## isolated slab with 6 metal-atom layers built from bulk antipolar Pbca ZrO2 in the (001) orientation, indexed on a 10.1 × 5.3 × 5.1 Å cell, bare, doped with 1 Sr for Zr and 1 O vacancy per 53 Å² cell, dopants in the second cation layer
one-shot HSE06 on r²SCAN+rVV10 orbitals and geometries results
remark: the same calculation in r2SCAN+rVV10 missed its lab check; includes a lasting rearrangement of the host; the doped film is only metastable with the dopants in the middle; includes a rearrangement of a face with the dopants in the middle
segregation energy from the film's middle (negative if favorable): -1.227 eV per Sr

## free-standing (-111) slab of monoclinic (P21/c) Hf0.5Zr0.5O2 with 6 cation layers, Hf and Zr in alternate planes, with 2 H2O taken up on each face, doped with 1 Sr for Hf and 1 O vacancy per 44 Å² cell, dopants in the outermost cation layer at the face with the higher vacuum level before doping
PBEsol on r²SCAN+rVV10 geometries results
remark: the same calculation in r2SCAN+rVV10 missed its lab check
segregation energy from the film's middle (negative if favorable): -1.963 eV per Sr